Simulation summary

Task: estimate the DFT (PBEsol) result for ordered Cd$_{0.125}$Zn$_{0.875}$O (P3m1, no. 156) (+1% biaxial strain in the (11-20) plane).
Answer: V/N 12.4 Å³/atom

Task: estimate the SevenNet-0 (machine-learned potential) result for WNi$_2$Si$_2$ (I4/mmm, no. 139).
Answer: V/N 12.4 Å³/atom

Task: estimate the GFN1-xTB (tight binding) result for Pb3SnSe2Te2 (P4/mmm) (+1.5% uniaxial strain along [110]).
Answer: V/N 27.5 Å³/atom

Task: estimate the PET-OMat-S (machine-learned potential) result for Sc$_7$V$_2$Te$_2$ (Imm2, no. 44).
Answer: V/N 22.9 Å³/atom

Task: estimate the PBEsol+D3(BJ) result for Mg2HgZnS4 (Cm) (+1.5% biaxial strain in the (010) plane).
Answer: V/N 22.0 Å³/atom

Q: What does PET-OMat-S (machine-learned potential) give for Ag$_8$Cu (C2/m, no. 12) (+3% biaxial strain in the (100) plane)?
A: The V/N is 17.7 Å³/atom.

Q: What does PET-OMAD-S (machine-learned potential) give for Nb$_3$VAu$_2$ (P1, no. 1)?
A: The V/N is 16.5 Å³/atom.

Task: estimate the DFT (PBEsol) result for Rb$_2$LaSbTe$_3$S (Pm, no. 6).
Answer: V/N 35.9 Å³/atom